Computed values

Sr4Bi3 (space group #220) was studied in DFT (PBEsol), where its bulk modulus equals 32 GPa.
Ta5W (space group #12) was studied in DFT (PBEsol), where its bulk modulus equals 223 GPa.